DFT results

MgNb2Ir3 in #123 was studied in PET-OMAD-S (machine-learned potential) (remark: without LO-TO splitting), where its highest zone-center phonon equals 311 cm⁻¹.
Within HSE12s, a (110) film of Pt8Pd (about 12 Å thick ({100} on the underlying cubic axes), with Ir for the outermost Pt) is found to have a calculated band gap of 0.00 eV.
Within HSE06, the Bi(Zr) defect (13-fold site) in Zr6ZnN in #2 (1 in 18) is found to have a substitution energy of -0.06 eV.
MgNi2In in #194 was studied in PET-OMat-S (machine-learned potential) (remark: without LO-TO splitting), where its highest zone-center phonon equals 307 cm⁻¹.
Zr2Ni2Ag in P4/mbm was studied in r2SCAN, where its volume equals 16.5 Å³ per atom.
Within HSE06, the SrCrF6(11-20) surface in #166 (10.7 Å film) (remark: doubtful: this k-mesh is coarse for a metal) is found to have an ionization energy of 9.85 eV.
Within r²SCAN+rVV10, Pt3SSe2Te3 in Cm is found to have a formation energy of -0.42 eV per atom.
Ti2Ta3NbMo10 in Pmmm was studied in r2SCAN, where its volume equals 16.2 Å³ per atom.